Simulation summary

hexagonal Ta3SeI7 (P6_3mc, no. 186), at 4 GPa by PBE+D3(BJ) -> V/N 27.3 Å3/atom
hexagonal close-packed palladium, +2.25% shear strain between [1-100] and [0001] by rev-vdW-DF2 -> average DOS within approximately ±0.2 eV of the Fermi level 2.375 states/eV per atom, mean Fermi velocity ⟨vF⟩ 2.245 10⁵ m/s, strain energy per atom 0.714 meV per atom, shear stress 0.662 GPa